When Bi2CN17 [P1] (far pair) is calculated with PET-OMat-S+D3(BJ) (machine-learned potential), the pair interaction energy (negative = attractive) is 0.077 eV.

When Rh$_{15}$Ir$_{2}$Pt$_{19}$ [Cm] (middle pair) is calculated with PET-OMat-S (machine-learned potential), the pair interaction energy (negative = attractive) is -0.003 eV.

We ran SevenNet-0 (machine-learned potential) on Mn$_{6}$Co$_{6}$WGe$_{5}$ [P-62m] (far pair) (remark: doubtful: the cell, or its vacuum, may be too small for this result) and found that its pair interaction energy (negative = attractive) is 0.162 eV.

When Ga8RhSe7 [C2/m] (close pair) is calculated with r²SCAN+D3(BJ), the pair interaction energy (negative = attractive) is -1.361 eV.